DFT results

compound & space group & case & theory & remark & result & observed \\
\hline
HfZr$_3$Si$_4$C$_8$ & Cm, monoclinic & - & DFT-PBEsol & - & calculated band gap 0.5 eV & - \\
Mg$_2$SnSe$_3$ & Immm, orthorhombic & tin-site gallium, 1/5 substitution & PW91 & doubtful: it includes the strain energy of another functional's geometry & substitution energy 0.1 eV & - \\
InGaAl2P4 & Cm & (010) surface, 7.9 Å film & DFT (r2SCAN) & - & electron affinity 4.2 eV & - \\
Ga$_6$Te$_3$SeS$_2$ & - & neutral sulfur vacancy in a sheet, 36-atom supercell, referenced to the pure elements & DFT-PBEsol & - & formation energy 3.2 eV & - \\
In$_5$P$_4$As & R3m, rhombohedral & (11$\bar{2}$0) face, 8.5-Å-thick slab & DFT-PBEsol & - & electron affinity 4.1 eV & - \\
AgCoO2 & R-3m & (11-20) surface, 4.3 Å film & PET-MAD-S 1.6 (machine-learned potential) & - & surface energy 1.8 J/m² & - \\
Sc2InGaN4 & P4/mmm & - & DFT (LDA) & doubtful: the gap is so narrow that the bands may be crossed or inverted & calculated smallest direct gap 0.539 eV & - \\
BaSrTiSnO$_6$ & F$\bar{4}$3m, cubic & strontium-site lanthanum, 1/4 substitution & DFT-PBEsol & doubtful: the moment doesn't fit the electron count, so bands are partly filled on this k-mesh & net spin moment of the cell 0.850 μB; largest spin moment on one atom 0.185 μB & - \\
SrCa$_5$ & C2/m, monoclinic & strontium-site barium, 1/6 substitution & DFT-PBE & - & lattice constant a 6.875 Å; lattice constant b 11.94 Å; lattice constant c 6.858 Å; mean distance from the doped site to its 12 nearest neighbours 4.009 Å; change in volume per atom 0.430 % & - \\
CuAlNCl & P3m1, trigonal & (11$\bar{2}$0) face, 6.5-Å-thick slab & DFT-PBE & - & surface energy 0.8 J/m² & - \\
B1 indium arsenide & - & (0 0 1) face, 11.3-Å-thick slab & rSCAN & - & work function 4.7 eV & InAs (F-43m): work function 4.55 eV (300 K, photoelectric emission) \\
chromium(III) fluoride & R$\bar{3}$c, rhombohedral & - & AM05 & - & net magnetic moment 0.8 μB per atom & - \\
CSi$_3$ & P2/m, monoclinic & - & revTPSS & - & density of states within about 0.4 eV of the Fermi level 0.162 states/eV per atom & - \\
YbBiSb & Amm2, orthorhombic & (1 0 0) face, 11.4-Å-thick slab & DFT-PBE & - & mean distance to the nearest neighbour 3.146 Å; distance between the film's outermost nuclei 9.109 Å; shortest distance between two atoms 2.975 Å & - \\
Ti2HfCN2 & P3m1 & - & DFT (r2SCAN) & - & formation energy -1.7 eV per atom & - \\
orthorhombic nickel germanide & - & (1 0 0) face, 8.0-Å-thick slab & r²SCAN+rVV10 & - & density of states within about 0.2 eV of the Fermi level 0.548 states/eV per atom & - \\